Calculations on KTiVCl$_6$ (No. 15) with HSE06 hybrid DFT yield a theoretical band gap of 2.3 eV.

Calculations on Ir3Zn22 (C2/m) with r2SCAN meta-GGA yield a theoretical band gap of 0.0 eV.

With r2SCAN meta-GGA, we obtain for FeCoB2 (Pmc21) a theoretical band gap of 0.0 eV.

Calculations on RbZr$_2$(PO$_4$)$_3$ (No. 167) with HSE06 hybrid DFT yield a theoretical band gap of 6.3 eV.

Calculations on Na4Pb (I4/m) with HSE06 hybrid DFT yield a theoretical band gap of 0.0 eV.

With HSE06 hybrid DFT, we obtain for BaPtNpO$_6$ (No. 149) a theoretical band gap of 3.0 eV.

Calculations on Co$_5$Ni (No. 38) with r2SCAN meta-GGA yield a theoretical band gap of 0.0 eV.

With HSE06 hybrid DFT, we obtain for TbBS$_3$ (No. 33) (remark: 4f levels left out) a theoretical band gap of 3.3 eV.

Calculations on LaMg11Al (C2/m) with r2SCAN meta-GGA yield a theoretical band gap of 0.0 eV.

With GW (G0W0 from r2SCAN), we obtain for SrGe(PO$_4$)$_2$ (No. 12) a theoretical band gap of 8.0 eV.

Calculations on Mg14MnFeO16 (P4/mmm) with HSE06 hybrid DFT yield a theoretical band gap of 3.7 eV.

With HSE06 hybrid DFT, we obtain for La$_2$Pu$_2$O$_7$ (No. 227) a theoretical band gap of 3.0 eV.